Calculated properties

At the PBEsol on HSE06 geometries level, a pair made of the As vacancy and Ga-site Zn in zinc blende gallium arsenide (F-43m, cubic) (charge +1, spin 1/2, about Cs symmetry, nucleus: As with 4 Ga at 2.45 to 2.46 Å, 6.19 Å from the atom with the most spin) (remark: this charge is never the stable one; the isotropic part lacks core polarization; in a test radical the isotropic part was over 25% off the all-electron value) shows an A_iso(⁷⁵As) of 27.1 MHz and a ⁷⁵As anisotropic hyperfine constant b (A∥ = a + 2b) of 4.31 MHz.